DFT results

NpAgKBr6 in P-31c was studied in r2SCAN+U, where its Np atomic magnetic moment μ(Np) equals 3.00 μB.
RbMn4P3O12 in Pnnm was studied in hybrid DFT (HSE06), where its calculated E_g (direct) equals 4.85 eV.
Within r2SCAN+rVV10 shifted to the HSE06 gap, AmS2I2 in P-1 is found to have a refractive index at 589 nm in a direction 26° from the a axis of 1.41, a refractive index for 589 nm light polarised at an angle of 58° to the b-axis of 1.63 and a refractive index at 38° from [001] at a wavelength of 589 nm of 2.18.
Within DFT (r2SCAN), Sc6As2P3S in C2/m (remark: metallic, and in good metals electrons carry most of the heat) is found to have a bulk-to-shear modulus ratio of 1.43, a v_l of 7.00 km/s, a transverse speed of sound of 4.22 km/s, a Debye sound velocity v_D of 4.66 km/s, a T_D of 518 K and a minimum phonon thermal conductivity of 1.2 W m⁻¹ K⁻¹.
RbGdCuSe3 in Cmcm was studied in r2SCAN+rVV10, where its density of states at the Fermi level equals 0.57 per eV per atom.
Within DFT (r2SCAN), BaRhS2O8 in P-1 is found to have a d_NN(S–O) of 1.46 Å, a d_NN(Rh–O) of 2.05 Å and a d_NN(Ba–O) of 2.69 Å.
Cs4UBr7 in C2/m was studied in r2SCAN+U, where its m_h* (∥ b) equals 11 m_0.
Within r2SCAN+rVV10, Cs2TiTeSe2 in Cmcm is found to have a ΔH_f of -1.43 eV/atom.
Within DFT (r2SCAN), Ir4Ce2LiSi3 in P-4m2 is found to have a d_NN(Ir–Si) of 2.39 Å, a d_NN(Li–Ir) of 2.48 Å and a d_NN(Ce–Ir) of 3.08 Å.
FeMg7Si4O16 in P-1 was studied in r2SCAN+U, where its stiffness coefficient c24 equals -0.6 GPa, its stiffness coefficient c25 equals -0.7 GPa, its stiffness coefficient c26 equals -1.7 GPa, its stiffness coefficient c34 equals 0.7 GPa, its stiffness coefficient c35 equals 1.3 GPa and its stiffness coefficient c36 equals -1.1 GPa.
Within r2SCAN+rVV10, InCl4 in C2/m is found to have an In 5s PDOS per atom integrated over occupied states of 0.8, an occupied In 5s band center relative to the valence band maximum of -6.39 eV, an In 5p PDOS per atom integrated over occupied states of 1.4, a Cl 3p PDOS per atom integrated over occupied states of 5.3 and an occupied Cl 3p band center relative to the valence band maximum of -2.10 eV.
ZnCo2Sc3 in P4/mmm was studied in DFT (r2SCAN), where its stiffness coefficient c11 equals 169 GPa, its stiffness coefficient c12 equals 51.4 GPa, its stiffness coefficient c13 equals 58.0 GPa, its stiffness coefficient c33 equals 149 GPa, its stiffness coefficient c44 equals 63.6 GPa and its stiffness coefficient c66 equals 61.1 GPa.
Mo3VZr2 in R-3m was studied in DFT (r2SCAN), where its Zr-site V_zz equals -0.13 ×10²¹ V/m², its electric field gradient asymmetry η at the zirconium nucleus equals 0.00, its magnitude of C_Q(Zr) equals 0.553 MHz, its highest NQR transition frequency for Zr equals 0.166 MHz, its V-site V_zz equals -1.71 ×10²¹ V/m² and its electric field gradient asymmetry η at the vanadium nucleus equals 0.00.
NiHf6Ge2 in P-62m was studied in DFT (r2SCAN), where its Hf 5d PDOS per atom integrated over occupied states equals 3.1, its occupied Hf 5d band center relative to the Fermi level equals -1.76 eV, its Ni 3d PDOS per atom integrated over occupied states equals 8.7, its occupied Ni 3d band center relative to the Fermi level equals -2.72 eV, its Ge 4s PDOS per atom integrated over occupied states equals 1.3 and its occupied Ge 4s band center relative to the Fermi level equals -8.94 eV.
Zr3AuZn3 in Imm2 was studied in DFT (r2SCAN), where its ΔH_f equals -0.35 eV/atom.
Within r2SCAN shifted to the HSE06 gap, sodium magnesium fluoride in Pnma is found to have a threshold energy for direct absorption of 1 per micrometer of 9.48 eV, a calculated absorption onset relative to the band gap of 0.07 eV, a threshold energy for direct absorption of 10 per micrometer of 9.82 eV, a direct-transition absorption coefficient α(589 nm) of 0.00 per μm and an ideal solar cell efficiency for a 0.5 μm thick absorber with direct absorption only of 0.0 %.
Sc3Hf2Zr in P21/m was studied in DFT (r2SCAN), where its real part of the dielectric constant at a wavelength of 633 nm equals 4.9 and its imaginary part of the dielectric constant at a wavelength of 633 nm equals 21.
Within r2SCAN+rVV10, Sr8P5Br in I-4 is found to have an electron effective mass of 0.64 m_0.
Sc4SiSb in P2_1/m was studied in DFT (r2SCAN), where its electronic density of states N(E_F) with SO coupling equals 0.68 per eV per atom.
BiCeRb2Se4 in P2/m was studied in r2SCAN+rVV10, where its m_h* (∥ b) equals 32 m_0.
InRhLa2 in Pnma was studied in DFT (r2SCAN), where its La-site V_zz equals -9.73 ×10²¹ V/m², its electric field gradient asymmetry η at the lanthanum nucleus equals 0.80, its magnitude of C_Q(La) equals 48.5 MHz, its highest NQR transition frequency for La equals 9.67 MHz, its Rh-site V_zz equals -14.9 ×10²¹ V/m² and its electric field gradient asymmetry η at the rhodium nucleus equals 0.25.
Within DFT (r2SCAN), Zr4GeC3 in P6_3/mmc is found to have a Zr 4d projected DOS at the Fermi level (states/eV per Zr atom) of 0.34, a Ge 4s projected DOS at the Fermi level (states/eV per Ge atom) of 0.012, a Ge 4p projected DOS at the Fermi level (states/eV per Ge atom) of 0.21 and a C 2p projected DOS at the Fermi level (states/eV per C atom) of 0.072.
Within DFT (r2SCAN), MgRuGa in Amm2 is found to have a d_NN(Ru–Ga) of 2.60 Å, a d_NN(Mg–Ga) of 2.66 Å and a d_NN(Mg–Ru) of 2.66 Å.
cuprous chromite in C2/m was studied in r2SCAN+U, where its magnitude of C_Q(Cr) equals 5.36 MHz, its highest NQR transition frequency for Cr equals 2.72 MHz, its O-site V_zz equals 2.71 ×10²¹ V/m², its electric field gradient asymmetry η at the oxygen nucleus equals 0.07, its magnitude of C_Q(O) equals 1.67 MHz and its highest NQR transition frequency for O equals 0.502 MHz.